Calculated properties

With PET-MAD-S 1.6+D3(BJ) (machine-learned potential), we obtain for La2NiCdO6 (R3) (R3 ordered phase, 71% dissimilar pairs) an energy relative to the R-3 ordering with 57% unlike pairs of 182.2 meV/atom.
With HSE06, we obtain for CaRuPb2O6 (R3) (R3 ordered phase, 71% dissimilar pairs) (remark: doubtful: it includes the strain energy of another functional's geometry) an energy relative to the R-3 ordering with 57% unlike pairs of 39.16 meV/atom.